1. Ru2B3 (P63/mmc): GGA-PBEsol (remark: not checked against measurements) product of bulk resistivity and electron mean free path for current along a, with constant mean free path 13.2 ×10⁻¹⁶ Ω m², ρλ along the c axis at constant λ 19.2 ×10⁻¹⁶ Ω m², direction-averaged ρ₀λ product (constant mean free path approximation) 14.7 ×10⁻¹⁶ Ω m²
2. YB2C2 (P4/mbm), r2SCAN-optimized geometry: LAK product of bulk resistivity and electron mean free path for current along a, with constant mean free path 15.2 ×10⁻¹⁶ Ω m², ρλ along the c axis at constant λ 14.3 ×10⁻¹⁶ Ω m², resistivity times electron mean free path (same λ for all states, from the directional mean of the conductivity) 14.9 ×10⁻¹⁶ Ω m²
3. Li4La3Ge4 (Immm), relaxed using the r2SCAN functional, a the shortest axis and c the longest: HSE product of bulk resistivity and electron mean free path for current along a, with constant mean free path 23.4 ×10⁻¹⁶ Ω m², ρ₀λ product along b (constant mean free path approximation) 57.5 ×10⁻¹⁶ Ω m², ρλ along the c axis at constant λ 40.8 ×10⁻¹⁶ Ω m², resistivity times electron mean free path (same λ for all states, from the directional mean of the conductivity) 35.5 ×10⁻¹⁶ Ω m²
4. NiPdSi (P-62m), r2SCAN-optimized geometry: r2SCAN with spin–orbit coupling product of bulk resistivity and electron mean free path for current along a, with constant mean free path 21.7 ×10⁻¹⁶ Ω m², ρλ along the c axis at constant λ 15.9 ×10⁻¹⁶ Ω m², resistivity times electron mean free path (same λ for all states, from the directional mean of the conductivity) 19.4 ×10⁻¹⁶ Ω m²
5. LuCuAs2 (P4/nmm), r2SCAN-optimized geometry: r²SCAN product of bulk resistivity and electron mean free path for current along a, with constant mean free path 13.6 ×10⁻¹⁶ Ω m², ρλ along the c axis at constant λ 232 ×10⁻¹⁶ Ω m², resistivity times electron mean free path (same λ for all states, from the directional mean of the conductivity) 19.8 ×10⁻¹⁶ Ω m²
6. Y5Ge3 (P6_3/mcm), r2SCAN-optimized geometry: GGA-PBEsol product of bulk resistivity and electron mean free path for current along a, with constant mean free path 48.8 ×10⁻¹⁶ Ω m², ρλ along the c axis at constant λ 32.4 ×10⁻¹⁶ Ω m², resistivity times electron mean free path (same λ for all states, from the directional mean of the conductivity) 41.8 ×10⁻¹⁶ Ω m²
7. SrNi2P2 (I4/mmm), r2SCAN-optimized geometry: HSE product of bulk resistivity and electron mean free path for current along a, with constant mean free path 8.61 ×10⁻¹⁶ Ω m², ρλ along the c axis at constant λ 25.9 ×10⁻¹⁶ Ω m², resistivity times electron mean free path (same λ for all states, from the directional mean of the conductivity) 11.1 ×10⁻¹⁶ Ω m²
8. YPdPb (P-62m), r2SCAN-optimized geometry: LAK product of bulk resistivity and electron mean free path for current along a, with constant mean free path 56.1 ×10⁻¹⁶ Ω m², ρλ along the c axis at constant λ 12.9 ×10⁻¹⁶ Ω m², resistivity times electron mean free path (same λ for all states, from the directional mean of the conductivity) 26.5 ×10⁻¹⁶ Ω m²
9. LaRhAs (I4_1md), r2SCAN-optimized geometry: r2SCAN with spin–orbit coupling product of bulk resistivity and electron mean free path for current along a, with constant mean free path 19.0 ×10⁻¹⁶ Ω m², ρλ along the c axis at constant λ 31.4 ×10⁻¹⁶ Ω m², resistivity times electron mean free path (same λ for all states, from the directional mean of the conductivity) 21.9 ×10⁻¹⁶ Ω m²
10. CaZn2Al2 (I4/mmm): LAK (remark: not checked against measurements) product of bulk resistivity and electron mean free path for current along a, with constant mean free path 11.4 ×10⁻¹⁶ Ω m², ρλ along the c axis at constant λ 12.6 ×10⁻¹⁶ Ω m², direction-averaged ρ₀λ product (constant mean free path approximation) 11.7 ×10⁻¹⁶ Ω m²
11. SrPtGe (P213), r2SCAN structure: GGA-PBEsol ρ₀λ product (constant mean free path approximation) 41.4 ×10⁻¹⁶ Ω m²
12. Pd5Pb3 (C2/c), r2SCAN-optimized geometry, lattice parameters a > b > c: GGA-PBEsol resistivity times electron mean free path (same λ for all states, from the directional mean of the conductivity) 18.0 ×10⁻¹⁶ Ω m²
13. Tl-1212 TlSr2CaCu2O7, r2SCAN-optimized geometry: r2SCAN with spin–orbit coupling product of bulk resistivity and electron mean free path for current along a, with constant mean free path 26.3 ×10⁻¹⁶ Ω m², ρλ along the c axis at constant λ 363 ×10⁻¹⁶ Ω m², resistivity times electron mean free path (same λ for all states, from the directional mean of the conductivity) 38.0 ×10⁻¹⁶ Ω m²
14. Nb3Si2 (P4/mbm), r2SCAN-optimized geometry: HSE product of bulk resistivity and electron mean free path for current along a, with constant mean free path 11.6 ×10⁻¹⁶ Ω m², ρλ along the c axis at constant λ 20.4 ×10⁻¹⁶ Ω m², resistivity times electron mean free path (same λ for all states, from the directional mean of the conductivity) 13.5 ×10⁻¹⁶ Ω m²
15. LaRuGe3 (I4mm), r2SCAN-optimized geometry: LAK product of bulk resistivity and electron mean free path for current along a, with constant mean free path 23.5 ×10⁻¹⁶ Ω m², ρλ along the c axis at constant λ 12.7 ×10⁻¹⁶ Ω m², resistivity times electron mean free path (same λ for all states, from the directional mean of the conductivity) 18.3 ×10⁻¹⁶ Ω m²
16. Ta2AlC MAX phase, r2SCAN-optimized geometry: HSE product of bulk resistivity and electron mean free path for current along a, with constant mean free path 10.2 ×10⁻¹⁶ Ω m², ρλ along the c axis at constant λ 47.3 ×10⁻¹⁶ Ω m², resistivity times electron mean free path (same λ for all states, from the directional mean of the conductivity) 13.9 ×10⁻¹⁶ Ω m²
17. L21 Au2ScAl, r2SCAN-optimized geometry: r²SCAN ρ₀λ product (constant mean free path approximation) 10.4 ×10⁻¹⁶ Ω m²
18. ZrNiBi (F-43m), r2SCAN-optimized geometry: LAK ρ₀λ product (constant mean free path approximation) 12.9 ×10⁻¹⁶ Ω m²
19. Ca3Al2Si2 (Immm), r2SCAN structure, axes a < b < c: GGA-PBEsol product of bulk resistivity and electron mean free path for current along a, with constant mean free path 22.1 ×10⁻¹⁶ Ω m², ρ₀λ product along b (constant mean free path approximation) 31.2 ×10⁻¹⁶ Ω m², ρλ along the c axis at constant λ 244 ×10⁻¹⁶ Ω m², resistivity times electron mean free path (same λ for all states, from the directional mean of the conductivity) 36.9 ×10⁻¹⁶ Ω m²
20. BaPt2Ga2 (P2_1/c), r²SCAN geometry, b < c < a setting: HSE resistivity times electron mean free path (same λ for all states, from the directional mean of the conductivity) 33.8 ×10⁻¹⁶ Ω m²
21. LaPd2Ge2 (I4/mmm), r2SCAN structure: r²SCAN product of bulk resistivity and electron mean free path for current along a, with constant mean free path 15.4 ×10⁻¹⁶ Ω m², ρλ along the c axis at constant λ 8.78 ×10⁻¹⁶ Ω m², resistivity times electron mean free path (same λ for all states, from the directional mean of the conductivity) 12.3 ×10⁻¹⁶ Ω m²
22. YRh2Ge2 (I4/mmm), r2SCAN-optimized geometry: r2SCAN with spin–orbit coupling product of bulk resistivity and electron mean free path for current along a, with constant mean free path 20.4 ×10⁻¹⁶ Ω m², ρλ along the c axis at constant λ 11.7 ×10⁻¹⁶ Ω m², resistivity times electron mean free path (same λ for all states, from the directional mean of the conductivity) 16.3 ×10⁻¹⁶ Ω m²
23. CaAu2 (Imma), relaxed using the r2SCAN functional, a the shortest axis and c the longest: r²SCAN product of bulk resistivity and electron mean free path for current along a, with constant mean free path 12.8 ×10⁻¹⁶ Ω m², ρ₀λ product along b (constant mean free path approximation) 22.0 ×10⁻¹⁶ Ω m², ρλ along the c axis at constant λ 15.0 ×10⁻¹⁶ Ω m², resistivity times electron mean free path (same λ for all states, from the directional mean of the conductivity) 15.8 ×10⁻¹⁶ Ω m²
24. In3S4 (Fd-3m), r2SCAN structure: r²SCAN ρ₀λ product (constant mean free path approximation) 23.8 ×10⁻¹⁶ Ω m²
25. BiPtTe (P213), r2SCAN structure: HSE (remark: without dispersion, so weakly bound layers or chains may lie too far apart) ρ₀λ product (constant mean free path approximation) 19.9 ×10⁻¹⁶ Ω m²
26. CaMo6S8 (R-3), r2SCAN-optimized geometry: r2SCAN with spin–orbit coupling product of bulk resistivity and electron mean free path for current along a, with constant mean free path 41.3 ×10⁻¹⁶ Ω m², ρλ along the c axis at constant λ 30.3 ×10⁻¹⁶ Ω m², resistivity times electron mean free path (same λ for all states, from the directional mean of the conductivity) 36.9 ×10⁻¹⁶ Ω m²
27. FeB-type HfSi (Pnma), r2SCAN structure, axes b < c < a: HSE product of bulk resistivity and electron mean free path for current along a, with constant mean free path 34.0 ×10⁻¹⁶ Ω m², ρ₀λ product along b (constant mean free path approximation) 30.3 ×10⁻¹⁶ Ω m², ρλ along the c axis at constant λ 35.3 ×10⁻¹⁶ Ω m², resistivity times electron mean free path (same λ for all states, from the directional mean of the conductivity) 33.1 ×10⁻¹⁶ Ω m²
28. KNb4O5F (P4/mmm), r2SCAN-optimized geometry: GGA-PBEsol product of bulk resistivity and electron mean free path for current along a, with constant mean free path 22.7 ×10⁻¹⁶ Ω m², ρλ along the c axis at constant λ 115 ×10⁻¹⁶ Ω m², resistivity times electron mean free path (same λ for all states, from the directional mean of the conductivity) 30.9 ×10⁻¹⁶ Ω m²
29. Li2AgSn (F-43m): TASK (remark: not checked against measurements) ρ₀λ product (constant mean free path approximation) 12.2 ×10⁻¹⁶ Ω m²
30. hcp Mg (P63/mmc): GGA-PBEsol (remark: not checked against measurements) product of bulk resistivity and electron mean free path for current along a, with constant mean free path 9.75 ×10⁻¹⁶ Ω m², ρλ along the c axis at constant λ 8.83 ×10⁻¹⁶ Ω m², direction-averaged ρ₀λ product (constant mean free path approximation) 9.43 ×10⁻¹⁶ Ω m²
31. B2 ScRu (Pm-3m), r2SCAN structure: r²SCAN ρ₀λ product (constant mean free path approximation) 6.52 ×10⁻¹⁶ Ω m²
32. Na2Li5Sn4 (R-3m), r2SCAN-optimized geometry: r2SCAN with spin–orbit coupling product of bulk resistivity and electron mean free path for current along a, with constant mean free path 25.1 ×10⁻¹⁶ Ω m², ρλ along the c axis at constant λ 542 ×10⁻¹⁶ Ω m², resistivity times electron mean free path (same λ for all states, from the directional mean of the conductivity) 36.7 ×10⁻¹⁶ Ω m²